{"compound": "CuP2", "space_group": "#15", "method": "DFT (r2SCAN)", "E_f [eV/atom]": -0.1, "expt.": "CuP2 (P21/c): formation enthalpy -121 kJ/mol (298.15 K)"}
{"compound": "Ba3Co2O8", "space_group": "#166", "method": "r2SCAN+U", "E_f [eV/atom]": -1.9}
{"compound": "CaSc", "space_group": "#129", "method": "DFT (r2SCAN)", "E_f [eV/atom]": 0.1}
{"compound": "K3Cu2CoF9", "space_group": "#123", "method": "r2SCAN+U", "E_f [eV/atom]": -2.5}
{"compound": "La2RuIn8", "space_group": "#123", "method": "DFT (r2SCAN)", "E_f [eV/atom]": -0.5}
{"compound": "Cd3GeSe2F6", "space_group": "C2/m", "method": "DFT (r2SCAN)", "E_f [eV/atom]": -2.0}
{"compound": "C3H6N8", "space_group": "#2", "method": "r2SCAN+rVV10", "E_f [eV/atom]": 0.0}
{"compound": "MgCr2Sb2(PO4)4", "space_group": "#2", "method": "r2SCAN+U", "E_f [eV/atom]": -2.3}
{"compound": "In7Sn", "space_group": "Fm-3m", "method": "DFT (r2SCAN)", "E_f [eV/atom]": 0.0}
{"compound": "Rh5CuGa6", "space_group": "#71", "method": "DFT (r2SCAN)", "E_f [eV/atom]": -0.6}
{"compound": "Tb3CoGaS7", "space_group": "#173", "method": "DFT (r2SCAN)", "E_f [eV/atom]": -1.8}
{"compound": "Tl6MoO12", "space_group": "#148", "method": "DFT (r2SCAN)", "E_f [eV/atom]": -1.0}